DFT results

* Sc2Te2Se in R-3m: r²SCAN+rVV10 modulus of elasticity in shear 22 GPa, modulus of elasticity in tension 55 GPa
* Li2HgGeTe4 in I-42m: r²SCAN modulus of elasticity in shear 12 GPa, modulus of elasticity in tension 31 GPa
* La2AlI3 in P-3m1: r²SCAN modulus of elasticity in shear 9 GPa, modulus of elasticity in tension 23 GPa
* V2Ir2Ge9 in Imm2: r²SCAN modulus of elasticity in shear 55 GPa, modulus of elasticity in tension 140 GPa
* Li2HfV6N9 in P63/mcm: r²SCAN modulus of elasticity in shear 188 GPa, modulus of elasticity in tension 458 GPa
* Gd2NpO6 in Immm: r²SCAN+U modulus of elasticity in shear 70 GPa, modulus of elasticity in tension 185 GPa
* K2Ti4O9 in C2/m: r²SCAN+U modulus of elasticity in shear 38 GPa, modulus of elasticity in tension 97 GPa
* CuVMoO6 in C2: r²SCAN modulus of elasticity in shear 79 GPa, modulus of elasticity in tension 202 GPa